Calculated properties

formula; system; method; remark; result
CH3C(CH2)CCH* → CH2C(CH2)CCH* + H* step on ruthenium/silicon-terminated CsCl-type RuSi(110); -; optB88-vdW//rev-vdW-DF2; not checked against measurements; reaction energy (each species adsorbed separately) 0.70 eV
SiH3F(ads) → SiH3(ads) + F(ads) on the Mo(111) surface; -; rev-vdW-DF2; not checked against measurements; reaction energy (each species adsorbed separately) -1.49 eV
the reaction CHCHCHCHC* + O* → CHCCHCHC* + OH* on Ru(10-11); -; optB88-vdW//rev-vdW-DF2; not checked against measurements; reaction energy (each species adsorbed separately) 0.48 eV
H-covered 4H-SiC(000-1) with bilayer steps, apart from the reacting sites; reaction H2O(g) → OH* + H* (dissociative adsorption) at two neighbouring atoms of a step's edge (bare Si and bare Si), in-plane supercell area 2.62 nm²; ωB97M-V//r2SCAN+rVV10; "not checked against measurements; a structure isn't fully relaxed; its electronic state is in doubt"; reaction energy (from the separated reactants to the product) -4.52 eV
CHNH2* → NH2* + CH* on Al-terminated γ-TiAl(110); -; r2SCAN+rVV10//rev-vdW-DF2; "not checked against measurements; the slab's lower magnetic state isn't used"; reaction energy (each species adsorbed separately) -1.46 eV
a-Si3N4 surface bearing 4.3 NH2 groups and 4.3 NH groups per nm²; "reaction Ru(dmbd)(CO)3 → Ru(dmbd)(CO)2* + CO (Ru(dmbd)(CO)3 = tricarbonyl(2,3-dimethylbutadiene)ruthenium) at a full inhibitor layer of butanal (bound by butanal → C4H8O*; 0.9 per nm²), in-plane cell area 1.16 nm²"; rev-vdW-DF2//r2SCAN+rVV10; "not checked against measurements; a spectator ligand has slipped on or left its metal; its edge-sharing tetrahedra may be unusually reactive; one patch of a glass that a learned potential made; the slab has a lower form"; reaction energy (from the separated reactants to the separated products) 1.47 eV
OH-terminated α-Al2O3(0001) with a bridging-OH coverage of 15.3 per nm²; "reaction O-H* + O-SiH2(NHtBu)* → (O)2SiH2* + tBuNH2 (later ligand exchange; following O-H* + SiH2(NHtBu)2 → O-SiH2(NHtBu)* + tBuNH2; the grafted Si is bonded to one O of the surface), in-plane supercell area 1.37 nm²"; r2SCAN+rVV10; not checked against measurements; reaction energy (to the separated products, at the best site found) 0.52 eV
AlH–N(CH3)2 bond cleavage in adsorbed AlH(N(CH3)2), leaving AlH* and N(CH3)2*, on the Al/Co-terminated (110) surface of CoAl; -; r2SCAN+rVV10//rev-vdW-DF2; "this method puts whole depositions too far uphill; the slab's lower magnetic state isn't used"; reaction energy (each species adsorbed separately) 0.79 eV